DFT results

Q: What does PBE give for Bi in P4/nmm?
A: The density is 9.953 g cm⁻³, the mean NN distance is 3.275 Å, the unit-cell edge length a is 4.610 Å, the c lattice constant is 3.281 Å and the shortest distance between bismuth and a neighbouring atom is 3.275 Å.
In experiments on Bi (rhombohedral, R-3m), the density is 9.8 g/cm³ (298 K).

Task: estimate the PBEsol result for Ta2MoN3 in P-6m2.
Answer: density 13.27 g cm⁻³, mean NN distance 2.197 Å, unit-cell edge length a 2.910 Å, c lattice constant 8.531 Å and mean distance between the tantalum site and the 6 closest atoms 2.206 Å

Task: estimate the PBE result for VCo3N in Pm-3m (+1.5% biaxial strain in the (001) plane).
Answer: density 7.463 g cm⁻³, mean NN distance 2.036 Å, shortest bond length from N to its first coordination sphere 1.857 Å, longest center-to-vertex distance in the N coordination polyhedron 1.903 Å and (001) out-of-plane strain -0.971 %

Q: What does PBEsol give for orthorhombic RuAuGe2 in No. 31?
A: The density is 11.37 g cm⁻³, the mean NN distance is 2.479 Å, the unit-cell edge length a is 3.667 Å, the b is 5.610 Å, the c lattice constant is 6.295 Å and the mean distance between the ruthenium site and the 10 closest atoms is 2.729 Å.